GeHfO4 (P-3m1, no. 164), P3m1-type order, 38% pairs of dissimilar atoms / DFT (PBE) (remark: doubtful: it includes the strain energy of another functional's geometry) / E − E(P-6m2 ordering) 65.81 meV/atom